optB88-vdW//r2SCAN+rVV10 predicts that the reaction N-H* + AlMe2(OiPr) → N-AlMe(OiPr)* + CH4 (AlMe2(OiPr) = isopropoxodimethylaluminium) on amorphous Si$_{3}$N$_{4}$ with 4.3×10¹⁴ cm⁻² NH$_{2}$ and 4.3×10¹⁴ cm⁻² NH (1.16 nm² supercell) (remark: not checked against measurements; its edge-sharing tetrahedra may be unusually reactive; one patch of a glass that a learned potential made; the slab has a lower form) has a reaction energy from the separated reactants to the adsorbed products of -2.53 eV, a reaction energy from the separated reactants to the separated products of -2.37 eV and an energy required to desorb the gaseous product of 0.16 eV.